DFT results

GaAl3B2As6 (space group Cm), -0.5% biaxial strain in the (001) plane by HSEsol => computed min. direct gap 1.000 eV
WMoN2 (space group Pmm2), +0.75% uniaxial strain along [100] by WC => computed E_gap 0.00 eV
HfZrTiS6 (space group P3m1) by DFT (r2SCAN) => density of states within about 0.2 eV of the Fermi energy 0.280 states/eV per atom
MnBiTe3 (space group C2/m) by hybrid DFT (HSE06) => magnetic moment per atom 0.00 μ_B/atom
Hf4SeS3Te4, 2D form, -1% biaxial strain in its plane by MACE-MPA-0 (machine-learned potential) => strain energy 1.624 meV/atom, average in-plane stress (tensile positive) -0.618 N/m
Ga2Al2P3As (space group Amm2), +1.2% uniaxial strain along [010] by PBEsol+D3 => strain energy 1.106 meV/atom, longitudinal stress in uniaxial tension (+) or compression (−) 1.433 GPa
VHf2NbC4 (space group Pmmm), -3% biaxial strain in the (001) plane by TPSS => computed E_gap 0.00 eV
BaCaZr2O6 (space group P4/mmm) by MACE-MPA-0+D3(BJ) (machine-learned potential) => formation energy from the elements -3.38 eV per atom
VNbC2 (space group P4/mmm) by DFT-LDA => formation energy from the elements -0.50 eV per atom
Au4SnSb (space group R3), at 2 GPa by DFT (PBE) => density of states within about 0.2 eV of the Fermi energy 0.375 states/eV per atom
Na2Se3 (space group Cmc21) by PBE+D3 => formation energy from the elements -0.72 eV per atom
Ge3Si (space group Cm), +1.5% biaxial strain in the (001) plane by PET-MAD-S 1.6 (machine-learned potential) => strain energy 3.942 meV/atom, average in-plane normal stress (+ tensile, − compressive) 1.887 GPa